* GaAlSe2 [I4/mcm, tetragonal]: r²SCAN shifted to the HSE06 gap zero-frequency electronic refractive index 2.96, optical permittivity ε_opt 8.77, refractive index at 589 nm 3.44, birefringence Δn at long wavelengths 0.100, Δn at 589 nm 0.192, energy at which direct absorption first reaches 1 per micrometre 1.69 eV